TaVH [Cm], +1.5% biaxial strain in the (001) plane by GGA-PBEsol -> density of states N(E) averaged over approximately EF ± 0.2 eV 0.595 states/eV per atom, ⟨vF⟩ 4.676 10⁵ m/s, E_strain 2.302 meV/atom, mean in-plane stress (negative in compression) 2.437 GPa
body-centered cubic ruthenium by GGA-PBE -> density of states N(E) averaged over approximately EF ± 0.2 eV 1.910 states/eV per atom, ⟨vF⟩ 3.782 10⁵ m/s